{"compound": "Hf3Si", "space_group": "Pm-3m", "method": "MS-B86bl", "cell volume per atom [Å³ per atom]": 19.0}
{"compound": "CaZn2Ga3", "space_group": "P6/mmm", "method": "GGA-PBEsol", "ρλ perpendicular to the c-axis [10⁻¹⁶ Ω m²]": 9.814, "product of resistivity and electron mean free path along the c direction [10⁻¹⁶ Ω m²]": 9.245, "ν_VRH": 0.353, "vL (polycrystal) [km s⁻¹]": 3.930, "isotropic aggregate VS [km s⁻¹]": 1.872, "θD from the mean sound velocity [K]": 237.5}
{"compound": "Cd2MnICl5", "space_group": "Cm", "method": "rVV10", "ΔHf [eV atom⁻¹]": -1.18}
{"compound": "Fr4ZnP2", "space_group": "R-3m", "method": "GGA-PBEsol", "remark": "without LO-TO splitting", "highest Γ-point phonon frequency [cm⁻¹]": 405}
{"compound": "RbO3", "space_group": "P2_1", "method": "DFT-LDA", "remark": "without LO-TO splitting", "highest Γ-point phonon frequency [cm⁻¹]": 1074}
{"compound": "Ca8N2Bi2TeSe", "space_group": "Amm2", "method": "GGA-PBEsol", "remark": "doubtful", "εs": 25.6}
{"compound": "CaHgI2", "space_group": "R-3m", "system": "+4.5% biaxial strain in the (11-20) plane", "method": "AM05", "computed minimum direct band gap [eV]": 3.508}
{"compound": "FeGaPb", "space_group": "F-43m", "method": "GGA-PBEsol", "remark": "not the ground state", "ΔHf [eV atom⁻¹]": 0.35}
{"compound": "YTaAs", "space_group": "I4/mmm", "method": "GGA-PBEsol", "cell volume per atom [Å³ per atom]": 19.9}
{"compound": "Fe2SnGe", "space_group": "Fm-3m", "method": "GGA-PBEsol", "elastic stiffness coefficient c44 [GPa]": 5.87, "ν_VRH": 0.435}
{"compound": "ZnGeN2", "space_group": "R-3m", "method": "RPA@r²SCAN", "ΔHf [eV atom⁻¹]": 0.10}
{"compound": "Ni2AuSn", "space_group": "Fm-3m", "method": "LAK", "cell volume per atom [Å³ per atom]": 15.3}
{"compound": "LiNbO3-type ZnTiO3", "system": "-3% uniaxial strain along [0001]", "method": "GGA-PBEsol", "remark": "without LO-TO splitting", "highest Γ-point phonon frequency [cm⁻¹]": 772}
{"compound": "rock-salt AgCl", "space_group": "Fm-3m", "system": "+1.6% uniaxial strain along [111]", "method": "r2SCAN meta-GGA", "a [Å]": 5.549, "mass density [g cm⁻³]": 5.575, "mean nearest-neighbour distance [Å]": 2.774, "min. Cl–1NN distance [Å]": 2.774, "maximum distance from Cl to its first-shell neighbors [Å]": 2.774, "average Poisson strain [%]": -0.715, "measured": "unstrained AgCl (face centered cubic, Fm-3m): density 5.56 g/cm³; unstrained AgCl (sodium chloride structure, Fm-3m): a = 5.54 Å (298 K)"}
{"compound": "ZrIrP", "space_group": "F-43m", "method": "DFT-LDA", "electron effective mass [m_0]": 0.24}
{"compound": "ScZn3GaSe6", "space_group": "R3m", "method": "DFT-LDA", "cell volume per atom [Å³ per atom]": 22.4}